BEEF-vdW on rev-vdW-DF2 geometries predicts that an ordered monolayer of the alcohol C12H26O (R-OH → RO* + ½ H2, R = dodecyl) on bare Pt(111) (remark: not checked against measurements; a small difference, which magnifies errors) has a differential reaction energy per molecule from 3.75 to 4.28 molecules/nm² (negative = favorable) of 0.2 eV and a differential reaction energy per molecule from 4.28 to 5.00 molecules/nm² (negative = favorable) of 1.3 eV.
BEEF-vdW on rev-vdW-DF2 geometries predicts that an ordered monolayer of the sulfonic acid C4H10O3S (R-SO3H → RSO3* + H*, R = butyl, H* on a surface anion) on bare α-Al2O3(1-102) slab (remark: not checked against measurements; a small difference, which magnifies errors) has a differential reaction energy per molecule from 2.74 to 4.11 molecules/nm² (negative = favorable) of -3.3 eV.
r²SCAN+rVV10 on rev-vdW-DF2 geometries predicts that an ordered monolayer of the carboxylic acid C5H10O2 (R-COOH → RCOO* + ½ H2, R = butyl) on bare β-Mo2N(001) (remark: not checked against measurements; r2SCAN+rVV10's magnetism here may be an artefact; the uncoated surface has a lower, rebuilt form; a small difference, which magnifies errors) has a differential reaction energy per molecule from 3.69 to 5.54 molecules/nm² (negative = favorable) of -2.8 eV.
rev-vdW-DF2 gives an ordered monolayer of the amine C6H7N (R-NH2 → RNH2*, R = phenyl) on bare tetragonal SrTiO3(001), TiO2-ended (remark: not checked against measurements; a small difference, which magnifies errors; at one density or more, not every molecule is bonded to the surface) a differential reaction energy per molecule from 3.30 to 4.95 molecules/nm² (negative = favorable) of -0.7 eV.
rev-vdW-DF2 predicts that an ordered monolayer of the carboxylic acid C12H25NO2 (R-COOH → RCOO* + H*, R = 11-aminoundecyl, H* on a surface anion) on uncoated rutile-phase TiO2(110) (remark: not checked against measurements; sensitive to the slab's thickness; a small difference, which magnifies errors; at one density or more, protons moved, so the layer isn't quite the equation's product) has a differential reaction energy per molecule from 2.61 to 3.49 molecules/nm² (negative = favorable) of -2.5 eV.
rev-vdW-DF2 gives an ordered monolayer of the phosphonic acid C7H9O3P (R-PO(OH)2 → RPO3H* + H*, R = benzyl, H* on a surface anion) on bare (-111) surface of the monoclinic polymorph of HfO2 (remark: not checked against measurements; a small difference, which magnifies errors; at one density or more, a proton has passed between the heads, so the equation gives their average form; at one density or more, protons moved, so the layer isn't quite the equation's product) a differential reaction energy per molecule from 2.29 to 4.58 molecules/nm² (negative = favorable) of -1.8 eV.
BEEF-vdW on rev-vdW-DF2 geometries predicts that an ordered monolayer of the alcohol C8H18O (R-OH → RO* + H*, R = octyl, H* on a surface anion) on uncoated rutile-phase SnO2(110) (remark: not checked against measurements; sensitive to the slab's thickness; a small difference, which magnifies errors; at one density or more, protons moved, so the layer isn't quite the equation's product) has a differential reaction energy per molecule from 3.11 to 4.66 molecules/nm² (negative = favorable) of -0.4 eV.
rev-vdW-DF2 gives an ordered monolayer of the amine C6H7N (R-NH2 → RNH2*, R = phenyl) on pristine (0001) surface of hexagonal La2O3 (remark: not checked against measurements; a small difference, which magnifies errors) a differential reaction energy per molecule from 2.99 to 3.74 molecules/nm² (negative = favorable) of -1.0 eV and a differential reaction energy per molecule from 3.74 to 4.99 molecules/nm² (negative = favorable) of -0.2 eV.
optB88-vdW on rev-vdW-DF2 geometries gives an ordered monolayer of the phosphonic acid C18H39O3P (R-PO(OH)2 → RPO3H* + ½ H2, R = octadecyl) on clean cobalt (0001) surface (remark: not checked against measurements; a small difference, which magnifies errors) a differential reaction energy per molecule from 3.17 to 3.81 molecules/nm² (negative = favorable) of -3.5 eV and a differential reaction energy per molecule from 3.81 to 4.76 molecules/nm² (negative = favorable) of -4.3 eV.
r²SCAN+rVV10 on rev-vdW-DF2 geometries predicts that an ordered monolayer of the thiol C4H10S (R-SH → RS* + ½ H2, R = butyl) on bare RuAl(110) (remark: not checked against measurements; r2SCAN+rVV10's magnetism here may be an artefact; a small difference, which magnifies errors) has a differential reaction energy per molecule from 3.19 to 3.99 molecules/nm² (negative = favorable) of -2.6 eV and a differential reaction energy per molecule from 3.99 to 5.32 molecules/nm² (negative = favorable) of -1.7 eV.
r²SCAN+rVV10 on rev-vdW-DF2 geometries gives an ordered monolayer of the sulfonic acid C4H10O3S (R-SO3H → RSO3* + H*, R = butyl, H* on a surface anion) on clean AlN(10-10) surface (remark: not checked against measurements; a small difference, which magnifies errors) a differential reaction energy per molecule from 2.59 to 3.24 molecules/nm² (negative = favorable) of -5.9 eV and a differential reaction energy per molecule from 3.24 to 4.32 molecules/nm² (negative = favorable) of -2.8 eV.
rev-vdW-DF2 predicts that an ordered monolayer of the carboxylic acid C11H5F17O2 (R-COOH → RCOO* + ½ H2, R = 1H,1H,2H,2H-perfluorodecyl) on bare WC(0001), ending in W (remark: not checked against measurements; a small difference, which magnifies errors; at one density or more, a carboxylate has bent over, and binds through its carbon too) has a differential reaction energy per molecule from 2.28 to 2.73 molecules/nm² (negative = favorable) of -3.0 eV and a differential reaction energy per molecule from 2.73 to 3.42 molecules/nm² (negative = favorable) of -2.5 eV.